Simulation summary

* L12 Fe₃Pt(1 1 1) slab, 4.2 Å film: PBEsol mean nearest-neighbour distance 2.560 Å, slab thickness d between the centres of the outermost atoms 2.108 Å, shortest interatomic distance d_min 2.548 Å
* CaBi2 in Cmcm, (001) surface, 11.3 Å film: PBEsol mean nearest-neighbour distance 3.202 Å, slab thickness d between the centres of the outermost atoms 9.210 Å, shortest interatomic distance d_min 3.019 Å